DFT (r2SCAN) gives an O vacancy near the interface of SiO2 on Si(001) (model 2) (1.4 Å into the amorphous SiO2 from interface 1, total charge 0, reaction: Si-Si + H2O → Si-OH + H-Si) (remark: one path at one site in one model; not checked against measurements) a reverse barrier of 2.30 eV.

r²SCAN-D4//ωB97X-D3(BJ) gives OH⁻ formation from RuO(OH) by gas-phase DEA with loss of neutral RuO (remark: not checked against measurements; a ground state's spin is unsure) a thermochemical threshold energy at 0 K of 1.93 eV.